First-principles data

compound; symmetry; system; method; result
HfVN2; P-6m2; (11-20) surface, 8.8 Å film; GGA-PBE; density of states within about 0.2 eV of the Fermi level 0.529 states/eV per atom
Fe5CoPt2Ni2; Pmm2; -; GGA-PBEsol; "density of states within about 0.4 eV of the Fermi level 0.932 states/eV per atom; spin polarisation near the Fermi level -36.67 %; largest spin moment on one atom 2.792 μB"